Simulation summary

## amorphous In-Ga-Zn-O (In:Ga:Zn = 5:1:6), H atom (neighbours Zn at 1.66 Å (which has 3 O), In at 1.86 Å (5 O), Zn at 2.08 Å (3 O); nearest O at 2.43 and 2.50 Å) at an O vacancy holding two H (charge 0; as two H on metals; the missing O was bonded to 4 Zn; nearest metals Zn at 1.9 Å, Zn at 1.9 Å, Zn at 1.9 Å, Zn at 2.2 Å and Ga at 3.5 Å)
LAK on r2SCAN geometries results
remark: such values missed their lab check, which had only other elements; a learned potential made the glass
quadrupole coupling C_Q of ²H: 0.075 MHz
field-gradient asymmetry η: 0.25

## ordered Ga0.5Al0.5Sb [No. 115], gallium-site beryllium (Be(Ga)), ordered alloy, elemental reference states for all atomic chemical potentials
HSE results
remark: not checked against measurements
formation energy with Fermi level in mid gap: 0.51 eV
most stable charge with Fermi level in mid gap: -1 e
formation energy with Fermi level at valence band top (charge -1): 1.06 eV

## pristine iridium (111) substrate, C atom (bonded to 3 H and C; one of 4 alike) of intact adsorbed Hf(NEtMe)4, adsorption density 0.63 nm⁻²
r2SCAN ΔSCF on r2SCAN+rVV10 geometries results
remark: not checked against measurements
initial-state part of the C 1s shift (relative to C bonded to 3 H and C in gaseous Hf(NEtMe)4, after adding the adsorbate-free surface's work function): 1.63 eV

## amorphous ternary oxide containing gallium and zinc in a mole ratio of 1 to 1, O atom (neighbours Ga at 1.85 Å (which has 4 O), Zn at 1.98 Å (4 O), Zn at 2.00 Å (3 O), Zn at 2.27 Å (5 O); 5.92 Å from the defect) at an O vacancy holding one H (charge 0; as H on metal; the missing O was bonded to 2 Ga and 1 Zn; nearest metals Ga at 1.9 Å, Ga at 2.0 Å, Zn at 3.4 Å, Ga at 3.7 Å and Ga at 3.7 Å)
r²SCAN results
remark: a learned potential made the glass; this form is never the stable one in HSE06
net s spin on the atom (in its PAW sphere): 0.006 electrons
net p spin on the atom (in its PAW sphere): 0.041 electrons

## gaseous RhBr, name: rhodium monobromide
binary-encounter-Bethe (BEB) theory on G0W0 levels//ωB97X-D3(BJ) results
remark: not checked against measurements
electron-impact ionization rate coefficient (Maxwellian electrons, kT = 2 eV): 7e-16 m³/s
electron-impact ionization rate coefficient (Maxwellian electrons, kT = 3 eV): 4.6e-15 m³/s
electron-impact ionization rate coefficient (Maxwellian electrons, kT = 5 eV): 2.4e-14 m³/s
electron-impact ionization rate coefficient (Maxwellian electrons, kT = 10 eV): 1e-13 m³/s

## co-substituted orthorhombic HfO2 (space group Pbcn, No. 60) with cation-site occupancies of 12.5% Y and 6.25% Ti and 3.12% of the O sublattice unoccupied to balance the charge, relaxed lattice parameters and positions (zero stress), one Hf26Y4Ti2O62 SQS, no configurational averaging
GGA-PBEsol results
remark: not checked against measurements; the polar phase is strongly distorted
energy relative to the polar Pca21 phase: 105.0 meV per formula unit

## MgZnO2 (Pmc21) with Al on 6.25% of the Mg sites (1.3×10²¹ cm⁻³), ordered alloy, periodic array of neutral dopants, at the undoped r2SCAN lattice, no spin-orbit coupling
HSE06 on r2SCAN geometries results
remark: not checked against measurements
dopant scattering potential for electrons (rms matrix element times cell volume, between states 0.74 Å⁻¹ apart and 1.26 eV from the band edge): 31 eV Å³

## tetragonal polymorph of Hf0.5Zr0.5O2 (P42/nmc) with 9.38% of its cation sites taken by Al and 9.38% by V, relaxed lattice parameters and positions (zero stress), one Hf13Zr13Al3V3O64 SQS, no configurational averaging
r2SCAN+rVV10 results
remark: the tetragonal cell is distorted, and is tetragonal only on average
volume per cation site: 33.11 Å³